Computed values

compound & symmetry & case & theory & remark & substitution energy [eV] \\
\hline
Ga3AlSb4 & C2221 & Pb substituting for Al, 1 in 4 & PET-MAD-S 1.6 (machine-learned potential) & - & 1.05 \\
Au6CuIn3 & R-3 & Pd substitutional on Au (next to 5 Au, 1 Cu and 5 In), sublattice concentration 1/24 & DFT (PBEsol) & - & -0.46 \\
Ta4Pt5Ge5 & P1 & Sn substituting for Ge (9-fold site), 1 in 10 & vdW-DF3-opt2 & doubtful: it includes the strain energy of another functional's geometry & 0.08 \\
Mg2Cd4Se5Te & P1 & I substituting for Se (site 5 of 5), 1 in 20 & DFT (r2SCAN) & - & 1.24 \\